formula; space group; system; functional; result; measured
MgIn2ZrN4; I-42m; -; r2SCAN+D3(BJ)-ATM; "lowest zone-center optical phonon frequency (negative if imaginary) 134.0 1/cm; mean high-frequency relative permittivity 6.081; directionally averaged long-wavelength refractive index 2.466; extraordinary minus ordinary refractive index 0.033"; -
WSSe; R3m; +1% biaxial strain in the (0001) plane; SevenNet-0+D3(BJ) (machine-learned potential); "energy relative to the unstrained structure 2.821 meV/atom; average in-plane normal stress (+ tensile, − compressive) 2.401 GPa"; -
SrZnAs; C2/m; -; r2SCAN; average electron effective mass 0.43 m_e; -
VP2; P6/mmm; -; r2SCAN; "calculated density 4.846 g/cm³; mean nearest-neighbour (NN) spacing 2.460 Å; cell length a 4.261 Å; cell length c 2.460 Å; mean distance between the phosphorus site and the 3 closest atoms 2.460 Å"; VP2 (C2/m): density = 4.557 g/cm³ (X-ray)